Calculations on B₂H₆ on a chlorinated rutile TiO₂(110) slab with 2.6 terminal and 2.6 bridging Cl per square nanometre (0.87 intact molecules per nm²) with r²SCAN+rVV10 (remark: not checked against measurements; depends on the slab's thickness; at best metastable, as a reacted form is lower in r2SCAN+rVV10) yield an E_slab+ads − E_slab − E_ads,free of -0.67 eV.

Calculations on a titanium atom occupying an aluminum lattice site in rhombohedral AlLaO₃ (lowest-energy structure taken separately for each charge) with HSE06 (remark: rough, as the host's stress is far from linear; not checked against measurements) yield a relaxation volume of the defect with charge 0 of 8.8 Å3.

With HSE06-D3(BJ)//r²SCAN+rVV10 with a ωB97M-V cluster correction, we obtain for the etch step (*Ge)GeCl3 + HCl(g) → *GeH + GeCl4(g) (HCl breaking the last Ge-Ge back bond; once the site has reacted with 2 Cl2) on chlorine-passivated Si₀.₅Ge₀.₅(100)-2×1 surface with a single Cl bonded to every dimer atom (Ge–Cl = 2.17/2.17/2.18 Å and Ge–Ge = 2.57 Å at the reacting Ge before scission of its 2.57 Å bond, 1.22 nm² supercell) (remark: not checked against measurements; includes the strain of a crowded layer; may include the relief of strain in an etched pit; one random arrangement of the alloy) a ΔE_rxn with reactants and products at infinite separation of -1.52 eV, an energy of the adsorbed products relative to the separated reactants of -1.88 eV and a desorption energy of the gas-phase product of 0.36 eV.

With HSE06 on r²SCAN geometries, we obtain for interstitial B at the core of the pure-edge Lomer dislocation with Si core atoms in CSi in #216 (Burgers vector 1/2⟨110⟩, line along ⟨110⟩, glide plane (001), core structure: 5/7 ring, one defect per 12.3 Å of line) (remark: the same calculation in r2SCAN missed its lab check in Si; the crystal between the cell's cores is strongly sheared) a defect–dislocation binding energy at E_F = E_V + 0.34 eV, positive for attraction of 2.17 eV and a defect–dislocation binding energy at E_F = E_V + 2.18 eV, positive for attraction of 4.80 eV.

With DD-RSH-CAM, we obtain for a nickel interstitial defect in normal spinel Al₂MgO₄ (remark: a lower state may be missing; a charge may not be stable; this method missed its lab check) a lower end of the stable charge-state range of -2 e.

With RPBE//rev-vdW-DF2, we obtain for CH₃OH* dissociation into CH₃* and OH* on the Co/Si-terminated CoSi₂(110) surface (remark: not checked against measurements) a reaction energy with each species adsorbed separately of -1.16 eV.

Calculations on a surface O atom (bonded to Hf, and to C of the adsorbate; 0.2 Å above the adsorbate-free surface's top heavy atom) beside intact adsorbed hexafluoroacetylacetone (enol) on pristine monoclinic HfO₂(001) (0.95 nm⁻² coverage) with r²SCAN ΔSCF on r²SCAN+rVV10 geometries (remark: its lab check passed, but had no case like this; the surface is metastable, as it has a lower form; at best metastable, as a reacted form is lower; a bond of the surface opens) yield an O 1s core ionization energy (relative to the vacuum level of the surface with no adsorbate, calibrated using one experimental peak) of 537.06 eV, a XPS chemical shift of O 1s from the substrate component of 1.01 eV, an O 1s BE shift from the substrate line (initial-state part only) of 0.18 eV and a final-state term of ΔE_B(O 1s) relative to the substrate peak of 0.83 eV.

Calculations on the TS geometry for migration of atomic fluorine into the ZrSi₂(021) surface terminated by Si (axes c < a < b, the most weakly bound atom of an adsorbed layer of 9.8 F atoms/nm² (6 per cell), with the others left on the surface, between its most stable site up to 2.58 Å deep and that 2.58 to 5.16 Å deep) with rev-vdW-DF2 (remark: the saddle leads to a state with another adatom moved) yield a vertical offset of F above the highest atoms of the clean substrate of -2.65 Å, a shortest F–Si distance of 1.76 Å, a shortest F–Zr distance of 2.31 Å, a shortest distance from this fluorine atom to another fluorine atom of the layer of 3.71 Å and an AIM atomic charge q_F of -0.99 e.

Calculations on the reaction PH3(g) → PH2* + H* (dissociative adsorption; PH2 goes to the In atom and H to the As atom) at two bonded surface atoms (bare In and bare As) on clean InAs (110) (cell cross-section 1.57 nm² parallel to the surface) with rev-vdW-DF2//r²SCAN+rVV10 (remark: not checked against measurements) yield a reactant adsorption energy (negative if bound) of -0.57 eV and a ΔE_rxn from the separated reactants to the product of -0.34 eV.

Calculations on a Zn atom (bonded to 4 O; 2.44 Å from the defect) at interstitial H (charge -1; as a hydroxyl; nearest metals Zn at 2.4 Å, Zn at 2.4 Å, Zn at 2.5 Å, Zn at 2.6 Å and Ga at 2.7 Å) in amorphous ternary oxide containing gallium and zinc in a mole ratio of 1 to 1 with r²SCAN (remark: not checked against measurements; a learned potential made the glass; metals trap two of the electrons; includes a lasting rearrangement of the glass; without the cell's charged background, about 0.2 eV higher per unit of positive charge; with the core hole its sign may differ) yield a Zn 1s BE shift (initial state only) vs. mean Zn BE of the defect-free film of 0.04 eV and a ΔE_B(Zn 1s, initial state) with respect to the same site in the defect-free cell of 0.18 eV.

Calculations on the reaction O-H* + AlMe3 → O-AlMe2* + CH4 (first ligand exchange) on GaN(0001) with every top Ga atom capped, three in four by OH and one in four by H₂O (cell cross-section 1.05 nm² parallel to the surface) with transition-state theory on rev-vdW-DF2//r²SCAN+rVV10 (remark: r2SCAN+rVV10 missed its lab check on barriers; other bonds change too; the polar slab has an unscreened field) yield a lg(k/s⁻¹), adsorbed state → TS, at 100 °C of 9.2, a lg(k/s⁻¹), adsorbed state → TS, at 200 °C of 10.0, a lg(k/s⁻¹), adsorbed state → TS, at 300 °C of 10.5 and a lg(k/s⁻¹), adsorbed state → TS, at 400 °C of 10.9.

Calculations on Y-doped layered hexagonal Al₀.₆₇Sc₀.₃₃N (16.7% of cation sites, layers held flat) (epitaxially strained to the (0001) plane of the wurtzite phase at +1% biaxial strain, single Al₂₄Sc₁₆Y₈N₄₈ SQS) with r²SCAN+rVV10 yield an average QTAIM atomic charge of Al of 2.50 e, an average QTAIM atomic charge of Sc of 1.87 e, an average QTAIM atomic charge of Y of 1.94 e and an average QTAIM atomic charge of N of -2.19 e.